First-principles data

Crystal, Symmetry, System, Method, Atomic volume [A^3/atom]
Ta₂WN₃ (tantalum tungsten nitride), P3, -1.5% biaxial strain in the (0001) plane, DFT-PBEsol, 10.9